## shorted parallel-plate capacitor made of (0001)-oriented WZ Al0.67Sc0.33N and (111)-oriented, tantalum-terminated TaC electrodes, 8-cation-layer film, minority cations ordered in zigzag chains, NaCl-type TaC electrodes strained to the film's lattice, monodomain, sharp interfaces
spin-polarized r2SCAN+rVV10 on geometries relaxed without spin results
remark: the same calculation in HSE06 missed its lab check; carriers spilled into the film in r2SCAN+rVV10, so barriers and fields reflect a pinned band edge, not the interface
n-type Schottky barrier with polarisation pointing away from the interface: 0.87 eV
electron barrier height for polarization directed toward the interface: -0.37 eV
depth of the valence-band maximum below the electrode Fermi level (P away from the interface): 2.05 eV
hole barrier height for polarization directed toward the interface: 3.29 eV

## orthorhombic (Pca2_1) Hf0.5Zr0.5O2(001) ferroelectric capacitor with W(110) electrodes at zero bias, 8 cation planes thick, ordered alloy, bcc W strained to fit the film, single domain, polarization counted from cubic fluorite, with Si in place of all the outermost cations at its top interface, polarized toward the top interface
r2SCAN+rVV10 results
remark: the same calculation in HSE06 missed its lab check
n-type Schottky barrier with polarisation pointing away from the interface: 1.53 eV
electron barrier height for polarization directed toward the interface: 1.23 eV
depth of the valence-band maximum below the electrode Fermi level (P away from the interface): 3.09 eV
hole barrier height for polarization directed toward the interface: 3.39 eV

## W(110)/m-HfO2(001) (P21/c)/W(110) capacitor under short-circuit boundary conditions, 8 cation planes thick, clamped to the polar phase's lattice, twofold axis a along the polar phase's long axis, bcc W strained to fit the film, abrupt single-domain model
PBEsol on r2SCAN+rVV10 geometries results
remark: the same calculation in HSE06 missed its lab check
mean of the top- and bottom-electrode barrier heights for electrons: 1.04 eV
(Φp,top + Φp,bottom)/2: 2.99 eV

## P4mm KNbO3(001) slab between two LaO-terminated LaNiO3(001) electrodes held at the same potential, 17-cation-layer film, NbO2 termination, LaNiO3 (cubic perovskite) strained to the film lattice, abrupt monodomain model
PBEsol on r2SCAN+rVV10 geometries results
remark: the same calculation in HSE06 missed its lab check; sensitive to the k-mesh; carriers spilled into the film in r2SCAN+rVV10, so barriers and fields reflect a pinned band edge, not the interface; rough, as the potential in the film isn't linear
n-type Schottky barrier with polarisation pointing away from the interface: -0.36 eV
electron barrier height for polarization directed toward the interface: -0.40 eV
depth of the valence-band maximum below the electrode Fermi level (P away from the interface): 1.89 eV
hole barrier height for polarization directed toward the interface: 1.94 eV

## tetragonal (P4mm) KNbO3(001) sandwiched between short-circuited Pd(001) electrodes, 16 cation planes thick, ending in NbO2 below and KO above, fcc Pd strained to fit the film, abrupt single-domain model, polarized toward the top interface
TASK on r2SCAN+rVV10 geometries results
remark: the same calculation in HSE06 missed its lab check; carriers spilled into the film in r2SCAN+rVV10, so barriers and fields reflect a pinned band edge, not the interface
n-type Schottky barrier with polarisation pointing away from the interface: 0.12 eV
electron barrier height for polarization directed toward the interface: 0.70 eV
depth of the valence-band maximum below the electrode Fermi level (P away from the interface): 2.32 eV
hole barrier height for polarization directed toward the interface: 1.75 eV

## P4mm BaTiO3(001) slab between two RuO2-terminated SrRuO3(001) electrodes held at the same potential, 17 cation planes thick, ending in BaO, cubic perovskite SrRuO3 strained to fit the film, abrupt single-domain model, with Pb in place of all the outermost cations at its top interface, polarized away from the top interface
PBEsol with a finer k-mesh on r2SCAN+rVV10 geometries results
remark: the same calculation in HSE06 missed its lab check; a band edge is near the Fermi level in r2SCAN+rVV10, so carriers may spill into the film
n-type Schottky barrier with polarisation pointing away from the interface: 0.67 eV
electron barrier height for polarization directed toward the interface: 0.05 eV
depth of the valence-band maximum below the electrode Fermi level (P away from the interface): 1.14 eV
hole barrier height for polarization directed toward the interface: 1.76 eV

## MFM capacitor at 0 V (ferroelectric: Pca21 HfO2 (111), both electrodes: Al (111)), sharp-interface monodomain model, 6 cation planes, fcc Al strained to the film's in-plane cell, cubic fluorite reference for P
HSE06 band edges on the r2SCAN+rVV10 line-up results
remark: this method missed its lab check
n-type Schottky barrier with polarisation pointing away from the interface: 1.72 eV
electron barrier height for polarization directed toward the interface: 1.88 eV
depth of the valence-band maximum below the electrode Fermi level (P away from the interface): 4.41 eV
hole barrier height for polarization directed toward the interface: 4.24 eV

## short-circuited IrO2(100)/Hf0.5Zr0.5O2(001)/IrO2(100) capacitor with a polar Pca2_1 film and O-terminated electrodes, 8 cation planes thick, ordered alloy, rutile IrO2 strained to fit the film, abrupt single-domain model, polarization counted from cubic fluorite
HSE06 band edges on the r2SCAN+rVV10 line-up results
remark: this method missed its lab check; the film became distorted at an interface
n-type Schottky barrier with polarisation pointing away from the interface: 3.99 eV
electron barrier height for polarization directed toward the interface: 2.23 eV
depth of the valence-band maximum below the electrode Fermi level (P away from the interface): 1.76 eV
hole barrier height for polarization directed toward the interface: 3.52 eV

## orthorhombic (Pca2_1) Hf0.5Zr0.5O2(001) ferroelectric capacitor with Mo(110) electrodes at zero bias, 8 cation planes thick, ordered alloy, bcc Mo strained to fit the film, abrupt single-domain model, polarization counted from cubic fluorite, with 1/2 O added and 1/2 H added for each outermost cation at its top interface, polarized toward the top interface
HSE06 band edges on the r2SCAN+rVV10 line-up results
remark: this method missed its lab check
n-type Schottky barrier with polarisation pointing away from the interface: 2.03 eV
electron barrier height for polarization directed toward the interface: 1.90 eV
depth of the valence-band maximum below the electrode Fermi level (P away from the interface): 3.73 eV
hole barrier height for polarization directed toward the interface: 3.86 eV

## orthorhombic (Pca2_1) Hf0.5Zr0.5O2(001) ferroelectric capacitor with Hf(0001) electrodes at zero bias, 8-cation-layer ordered-alloy film, hcp Hf coherently strained to it, single domain, atomically abrupt interfaces, cubic fluorite as the polarization reference
TASK on r2SCAN+rVV10 geometries results
remark: the same calculation in HSE06 missed its lab check; the electrode is strained by up to 5.1%
n-type Schottky barrier with polarisation pointing away from the interface: 1.20 eV
electron barrier height for polarization directed toward the interface: 1.59 eV
depth of the valence-band maximum below the electrode Fermi level (P away from the interface): 4.15 eV
hole barrier height for polarization directed toward the interface: 3.76 eV

## short-circuited NbN(111)/HfO2(001)/NbN(111) capacitor with a polar Pca2_1 film and Nb-terminated electrodes, 8-cation-layer film, NaCl-type NbN coherently strained to it, single domain, atomically abrupt interfaces, cubic fluorite as the polarization reference
PBEsol with a finer k-mesh on r2SCAN+rVV10 geometries results
remark: the same calculation in HSE06 missed its lab check
n-type Schottky barrier with polarisation pointing away from the interface: 1.18 eV
electron barrier height for polarization directed toward the interface: 1.79 eV
depth of the valence-band maximum below the electrode Fermi level (P away from the interface): 3.25 eV
hole barrier height for polarization directed toward the interface: 2.64 eV

## short-circuited RhAl(110)/wurtzite GaN(0001)/RhAl(110) capacitor, 8 cation layers, CsCl-type RhAl pseudomorphic to the film, single ferroelectric domain, abrupt junctions
PBEsol on r2SCAN+rVV10 geometries results
remark: the same calculation in HSE06 missed its lab check; the electrode is strained by up to 7.4%; in GaN, electron barriers came out too high and hole barriers too low
n-type Schottky barrier with polarisation pointing away from the interface: 0.36 eV
electron barrier height for polarization directed toward the interface: 1.04 eV
depth of the valence-band maximum below the electrode Fermi level (P away from the interface): 1.54 eV
hole barrier height for polarization directed toward the interface: 0.86 eV

## shorted parallel-plate capacitor made of (0001)-oriented WZ AlN and (111)-oriented, titanium-terminated TiN electrodes, single-domain slab with 10 cation planes, TiN in the NaCl structure strained to fit it, atomically abrupt interfaces
RPBE on r2SCAN+rVV10 geometries results
remark: the same calculation in HSE06 missed its lab check; sensitive to spin
n-type Schottky barrier with polarisation pointing away from the interface: 1.83 eV
electron barrier height for polarization directed toward the interface: 2.20 eV
depth of the valence-band maximum below the electrode Fermi level (P away from the interface): 2.52 eV
hole barrier height for polarization directed toward the interface: 2.15 eV

## w-AlN(0001) capacitor (Ta(111) electrodes, shorted, V = 0), sharp-interface monodomain model, 8 cation planes, Ta (bcc, Im-3m) strained to the film's in-plane cell
HSE06 band edges on the r2SCAN+rVV10 line-up results
remark: this method missed its lab check; an electrode reconstructed
n-type Schottky barrier with polarisation pointing away from the interface: 2.61 eV
electron barrier height for polarization directed toward the interface: 2.71 eV
depth of the valence-band maximum below the electrode Fermi level (P away from the interface): 3.06 eV
hole barrier height for polarization directed toward the interface: 2.97 eV

## w-Al0.67Sc0.33N(0001) capacitor (Al(111) electrodes, shorted, V = 0), 8 cation planes thick, ordered alloy with zigzag chains of the rarer cation, fcc Al strained to fit the film, abrupt single-domain model, with 1/3 N removed for each outermost cation at its top interface, polarized away from the top interface
LDA on r2SCAN+rVV10 geometries results
remark: the same calculation in HSE06 missed its lab check
n-type Schottky barrier with polarisation pointing away from the interface: 0.49 eV
electron barrier height for polarization directed toward the interface: 0.79 eV
depth of the valence-band maximum below the electrode Fermi level (P away from the interface): 2.28 eV
hole barrier height for polarization directed toward the interface: 1.99 eV

## MFM capacitor at 0 V (ferroelectric: Pca21 Hf0.5Zr0.5O2 (001), both electrodes: Ir (001)), film thickness 8 cation planes, chemically ordered alloy, face-centered cubic iridium strained in-plane to match the film, atomically sharp interfaces, single-domain state, P measured from cubic fluorite
r2SCAN+rVV10 results
remark: the same calculation in HSE06 missed its lab check; the electrode is strained by up to 7.4%; an electrode reconstructed
n-type Schottky barrier with polarisation pointing away from the interface: 2.29 eV
electron barrier height for polarization directed toward the interface: 2.77 eV
depth of the valence-band maximum below the electrode Fermi level (P away from the interface): 2.32 eV
hole barrier height for polarization directed toward the interface: 1.84 eV